* Sc$_{3}$Ir$_{2}$Pt (space group P4/mmm): DFT-r2SCAN cell volume per atom 16.9 Å³ per atom
* TlPdSe (space group C2/m): r²SCAN+rVV10 cell volume per atom 24.0 Å³ per atom
* La2ScAlS6 (space group P21/c): DFT-r2SCAN cell volume per atom 21.7 Å³ per atom
* LaPt$_{2}$Zn$_{2}$ (space group P4/mmm): DFT-r2SCAN cell volume per atom 19.6 Å³ per atom
* Tl$_{3}$Y$_{2}$CrSe$_{6}$ (space group C2/m): r²SCAN+rVV10 cell volume per atom 26.7 Å³ per atom
* Tb$_{3}$CuGeSe$_{7}$ (space group P6$_{3}$): DFT-r2SCAN cell volume per atom 23.5 Å³ per atom
* Sc$_{5}$Ni$_{4}$Au (space group P4/mmm): DFT-r2SCAN cell volume per atom 16.3 Å³ per atom
* NaMnCm3Ti3O12 (space group P1): r²SCAN+U cell volume per atom 11.9 Å³ per atom
* Na$_{2}$Fe$_{3}$F$_{8}$ (space group C2/m): r²SCAN+U cell volume per atom 13.6 Å³ per atom
* YRh2Zn3 (space group Cmcm): DFT-r2SCAN cell volume per atom 16.9 Å³ per atom
* Sr3Th3PuN8 (space group R-3m, No. 166): DFT-r2SCAN cell volume per atom 18.6 Å³ per atom
* YMgAu$_{6}$ (space group C2/m): DFT-r2SCAN cell volume per atom 18.6 Å³ per atom